1. Cr4SbSe8 (R-3m): r2SCAN + spin-orbit coupling orbital moment μL of Sb for spins parallel to the c axis -0.007 μB, m_orb(Sb) for M ∥ a -0.015 μB
2. Hf2MoCo (P4/mmm): r2SCAN + spin-orbit coupling orbital moment μL of Hf for spins parallel to the c axis -0.010 μB, m_orb(Hf) for M ∥ a -0.013 μB